Simulation summary

formula & symmetry & method & result \\
\hline
CuCdAlO3 & Cm & SevenNet-l3i5 (machine-learned potential) & formation enthalpy -1.56 eV atom⁻¹ \\
Sr2Mg2ZnHg3Si4 & P1 & PBEsol & average volume per atom 21.3 A^3/atom \\
BaCaAsH & P63mc & evGW0@PBEsol & computed band gap 2.73 eV \\
Fe2RuB3 & R32 & PET-OMat-S (machine-learned potential) & elastic stiffness c44 180.9 GPa; VRH Poisson's ratio 0.272; longitudinal sound speed in the polycrystalline material 8.091 km/s; polycrystalline transverse sound velocity 4.526 km/s; θ_D^el 725.2 K \\